Calculated properties

r²SCAN+rVV10 run on rhombohedral SnBi3Sb6 in R3m finished: majority-minus-minority spin polarisation of the current = 0.00 %, √⟨v_F²⟩ = 6.46 10⁵ m/s, minimum plasma frequency over all directions = 2.61 eV, electron mean free path–resistivity product λρ_0 = 35.5 10⁻¹⁶ Ω m², ρλ along the best axis = 31.0 10⁻¹⁶ Ω m², highest ρλ among the transport axes = 49.6 10⁻¹⁶ Ω m²
HSE06+D3 run on wurtzite beryllium telluride finished: magnetic moment = 0.00 μB per atom
DFT (r2SCAN) run on tetragonal MgAl2GeN4 in I-42m finished: mass density = 3.89 g cm⁻³, energy relative to competing phases = 38 meV/atom, energy of cohesion = 5.14 eV/atom
Meep, on r²SCAN run on hexagonal NiSc5N4 in P63/mmc finished: extinction ratio of the wire-grid polariser at a wavelength of 193 nm = 30.1 dB, WGP transmission T (λ = 193 nm) = 27 %
r²SCAN+rVV10 run on La3BiSe3 in Pm-3m finished: average volume per atom = 34.7 Å³ per atom
DFT (r2SCAN) run on Ba3PbMn3O10 in Cmc21 finished: formation energy from the elements = -2.41 eV/atom
DFT (r2SCAN) run on monoclinic CZSiS in Pc finished: LTC in the direction of easiest heat flow at 300 K from the phonon Boltzmann equation at the r2SCAN level = 6.72 W/m·K
Boltzmann equation in r²SCAN run on delafossite copper(I) gallium oxide in R-3m, temperature: 300 finished: average lattice thermal conductivity at 300 K (r2SCAN) = 29.6 W/m·K, κ_lat along the lowest-conductivity axis (T = 300 K, BTE, r²SCAN) = 23.39 W/m·K, κ_L,max/κ_L,min at 300 K (r2SCAN, BTE) = 1.79, average phonon broadening relative to mode frequency at 300 K from the BTE with the r2SCAN functional = 1.72 %, coherence fraction κ_C/(κ_P + κ_C) at 300 K from r2SCAN BTE calculations = 0.48 %
r²SCAN+rVV10 run on cubic WFeGe in F-43m finished: G = 121 GPa, Young modulus = 311 GPa
DFT (r2SCAN) run on trigonal AlGe2Si2As in P3m1, (11-23) surface (remark: may be polar) finished: surface energy γ = 1.34 J m-2
DFT (r2SCAN) run on rhombohedral Pd3BH in R3c finished: ω_log = 15.7 meV, clean-limit London penetration depth (r2SCAN) = 45 nm, clean-limit coherence length (r2SCAN) = 1382 nm, λ⟨ω²⟩ (r2SCAN) = 821 meV²
r²SCAN+rVV10 run on rhombohedral silver antimony ditelluride in R3m finished: magnetic moment = 0.00 μB per atom